Formula  Case  Theory  Remark  Result
polar o-Hf0.5Zr0.5O2 with 3.12% of the cations replaced by Mg and 1.56% of the O sites left vacant as compensation  (111) film, +2% biaxial strain, one Zr16Hf15MgO63 SQS  r2SCAN+rVV10  -  average Born effective charge of Mg 2.26 e; average Born effective charge of Hf 5.21 e; average Born effective charge of Zr 5.29 e; average Born effective charge of O -2.62 e
interstitial O in non-crystalline In2O3  at a site where it rests at charge 0 as a peroxide ion, with O bonded to In at 2.18 Å, In at 2.49 Å, In at 2.54 Å, and O bonded to In at 2.11 Å, In at 2.36 Å, In at 2.45 Å  HSE06 (relaxed in HSE06)  a learned potential made the glass; not checked against measurements, and a related check on crystals missed; one site in one model  acceptor level (0/1-) below E_c 0.62 eV; double acceptor level (1-/2-) below E_c 1.34 eV; transition level (0/2-) above E_v 0.97 eV; acceptor level (0/1-) above E_v 1.33 eV; double acceptor level (1-/2-) above E_v 0.61 eV
clean copper (111) surface  inhibitor layer of acetone (bound by acetone → C3H5O* + ½ H2), slab cell with a surface area of 1.48 nm²  rev-vdW-DF2//r2SCAN+rVV10  r2SCAN+rVV10 missed its lab check on layers' densities and losses; the full layer is unfavourable at 200 °C and 100 Pa  ΔE_rxn per added molecule, 4 → 4.7 nm⁻² 0.15 eV; ΔE_rxn per added molecule, 4.7 → 5.4 nm⁻² 0.94 eV
polar orthorhombic (Pca21) HfO2 with Si on 3.12% of the cation sites  stress-free, one quasi-random Hf31SiO64 cell, uniform polarization reversal with oxygen crossing the cation planes, through Pbcm  r²SCAN  the same calculation in r2SCAN+rVV10 missed its lab check; real films switch at far lower fields  forward-switching intrinsic E_c, from the steepest gradient of the energy–polarization path 20.4 MV/cm; E_c (intrinsic, max. path slope, backward) 20.4 MV/cm